Q: What does HSE06 ΔSCF give for a Ga atom (bonded to 4 O at 1.76 to 1.89 Å; 2.8 Å from the defect's centre; 2.0 Å into the amorphous InGa3Zn2O8 from the interface) at an O vacancy with added F (charge +1; 1.1 Å into the amorphous InGa3Zn2O8 from the interface) in a stack of a-HfO2/a-InGa3Zn2O8 stack (remark: atoms' shifts narrowly missed their lab check; one small model of the interface; includes a wider rearrangement of the stack)?
A: The Ga 2p binding energy shift relative to the average inside the defect-free amorphous InGa3Zn2O8 is -0.25 eV.

Task: estimate the r2SCAN ΔSCF result for a Ga atom (with a share of the trapped electrons; neighbours O at 1.90, 1.90 and 1.94 Å; H at 2.13 Å; nearest metal Ga at 2.41 Å; 1.68 Å from the defect) at an O vacancy holding one H (charge -1; as H on metal; the missing O was bonded to 3 Ga; nearest metals Ga at 1.7 Å, Ga at 1.7 Å, Ga at 2.0 Å, Ga at 3.3 Å and Ga at 3.3 Å) in amorphous Ga2O3 (remark: not checked against measurements; a learned potential made the glass; metals trap two of the electrons; without the cell's charged background, about 0.2 eV higher per unit of positive charge).
Answer: ΔEB(Ga 2p) with respect to the pristine-film Ga average -0.94 eV

Task: estimate the LAK ΔSCF on r2SCAN geometries result for a Ga atom (with a share of the trapped electrons; neighbours O at 1.88, 1.99, 2.09 and 2.12 Å; nearest metal Ga at 2.52 Å; 2.5 Å from the defect) at interstitial H (charge -1; as a hydroxyl; nearest metals Ga at 2.4 Å, Ga at 2.5 Å, Ga at 2.6 Å, Ga at 2.8 Å and Zn at 3.0 Å) in amorphous oxide of Ga and Zn in the atomic ratio 2:1 (remark: not checked against measurements; a learned potential made the glass; metals trap two of the electrons; includes a lasting rearrangement of the glass; without the cell's charged background, about 0.2 eV higher per unit of positive charge).
Answer: ΔEB(Ga 2p) with respect to the pristine-film Ga average -0.27 eV

Q: What does LAK ΔSCF on r2SCAN geometries give for a Ga atom (neighbours O at 1.85, 1.92 and 1.96 Å; H at 1.54 Å; nearest metal Ga at 2.91 Å; 1.54 Å from the defect) at interstitial H (charge -1; as H on metal; nearest metals Ga at 1.5 Å, Zn at 2.8 Å, Zn at 2.9 Å, Ga at 3.1 Å and Ga at 3.2 Å) in amorphous oxide of Ga and Zn in the atomic ratio 1:1 (remark: not checked against measurements; a learned potential made the glass; usually not the lowest form at this charge; without the cell's charged background, about 0.2 eV higher per unit of positive charge)?
A: The ΔEB(Ga 2p) with respect to the pristine-film Ga average is -0.45 eV.